First-principles data

## indium sulfide (In2S3) (R-3c), Fe on the In site, sublattice concentration 1/16
GAM results
remark: doubtful: it includes the strain energy of another functional's geometry
substitution energy: 1.4 eV

## Al2B4N5P (R3), two-dimensional structure, N = 2 layers
TASK results
remark: doubtful
electron affinity: 3.6 eV

## wolframite-type ScTaO4 (P2/c)
DFT (LDA) results
remark: doubtful: it includes the strain energy of another functional's geometry
formation energy: -3.6 eV/atom

## K4In4As3P (P1)
DFT (r2SCAN) results
remark: doubtful
mean electron effective mass: 0.21 m_e

## gold aluminum gallium sulfide (Au2AlGaS4) (I222)
vdW-DF2 results
formation energy: -0.8 eV/atom

## Mg3Ga2Al intermetallic, thin (010)-oriented layer, ~7 Å thick ({001} of the parent tetragonal lattice), outermost Mg replaced by Ag
hybrid DFT (HSE06) results
remark: doubtful
work function: 4.3 eV

## Ti3WZn2 (P4/mmm), Ga substituting for Zn, 1 in 8
hybrid DFT (HSE06) results
density of states within about 0.4 eV of the Fermi level: 0.567 states/eV per atom

## CuH3NCl (I2_13), neutral H vacancy, relative to the pure elements, supercell of 48 atoms
DFT (LDA) results
remark: doubtful: it includes the strain energy of another functional's geometry
formation energy: 1.9 eV

## Sc5Ni4Zn intermetallic (P4/mmm), (110) surface, 6.7-Å-thick slab
DFT (PBEsol) results
work function: 3.7 eV

## Ba2SeTe (010) (Pmmn), 6.8-Å-thick slab
DFT (PBEsol) results
electron affinity: 2.5 eV

## BeAl2SiN4 (I-42m), Hg substituting for Al, 1 in 16
TASK results
net spin moment of the cell: 0.996 μB
largest spin moment on one atom: 0.124 μB

## LaCdIn2Al4 intermetallic (P4/mmm)
DFT (r2SCAN) results
formation energy: -0.1 eV/atom